Simulation summary

Within transition-state theory on rev-vdW-DF2//r2SCAN+rVV10, the reaction SiH4(g) + Cl* → SiH3* + HCl(g) (exchange with a surface group; the two bonds swap partners) at a surface Si atom that is rebonded to a step on Cl-covered Si(001)-2×1 with rebonded SB steps (4.73 nm² supercell) (remark: not checked against measurements) is found to have a log10 of the rate of crossing the barrier in s⁻¹ (from the gas at 1 Torr, per free site, 400 °C) of -8.0, a log10 of the rate of crossing the barrier in s⁻¹ (from the gas at 1 Torr, per free site, 600 °C) of -5.3, a log10 of the rate of crossing the barrier in s⁻¹ (from the gas at 1 Torr, per free site, 800 °C) of -3.6, a log10 of the rate of crossing the barrier in s⁻¹ (from the gas at 1 Torr, per free site, 1000 °C) of -2.3 and a log10 of the rate constant of crossing the barrier in s⁻¹ (from the adsorbed state, 400 °C) of -0.2. Within transition-state theory on rev-vdW-DF2//r2SCAN+rVV10, the reaction O-SiH2(NEt2)* + NH2 → O-SiH(NEt2)* + NH3 (hydrogen abstraction by a radical; following O-H* + SiH2(NEt2)2 → O-SiH2(NEt2)* + HNEt2; the grafted Si is bonded to one O of the surface) on α-cristobalite SiO2(101) surface with 4.9 single silanol groups/nm² (cell area 1.63 nm²) (remark: not checked against measurements; depends by tenths of an eV on whether the radical is hydrogen-bonded; depends on whether the radical takes a hydrogen bond) is found to have a log10 of the rate of crossing the barrier in s⁻¹ (from the gas at 1 Torr, per free site, 400 °C) of 5.0.